compound & symmetry & method & formation energy per atom [eV per atom] & lab value \\
\hline
CaCuZnSi$_{2}$ & I$\bar{4}$m2 & r2SCAN+rVV10 & -0.42 & - \\
SrCu$_{3}$Zn$_{2}$ & P6/mmm & DFT-r2SCAN & -0.14 & - \\
AgRh(CO$_{3}$)$_{2}$ & P$\bar{3}$1c & r2SCAN+D4 & -1.12 & - \\
Zr$_{11}$Rh$_{7}$ & P1 & DFT-r2SCAN & -0.62 & - \\
thortveitite-type Sc$_{2}$Ge$_{2}$O$_{7}$ & C2/m & DFT-r2SCAN & -2.76 & - \\
CuSe & P$\bar{6}$m2 & r2SCAN+rVV10 & -0.16 & CuSe (α, P63/mmc): formation enthalpy = -0.205 eV/atom (298.15 K, direct synthesis calorimetry) \\
Na$_{3}$SrNiGe & P4/nmm & DFT-PBEsol & -0.26 & - \\
NbO2F & P-6m2 & r2SCAN+rVV10 & -3.05 & - \\
TlPaOCl$_{4}$ & C2/m & r2SCAN+rVV10 & -2.30 & - \\
Ti$_{2}$B$_{2}$S & P6$_{3}$/mmc & r2SCAN+rVV10 & -1.33 & - \\
Li$_{2}$ReRu$_{2}$Rh$_{3}$ & P$\bar{6}$m2 & DFT-r2SCAN & -0.08 & - \\
NbS$_{2}$BrCl & P$\bar{1}$ & r2SCAN+rVV10 & -1.15 & - \\